r2SCAN gives Sr3MgGe2 (space group Pn-3m) (remark: doubtful: the cell and its end members may not have kept one structure) an excess enthalpy over a mechanical mixture of Fm-3m Mg2Ge and Fm-3m Sr2Ge of 107.8 meV atom⁻¹.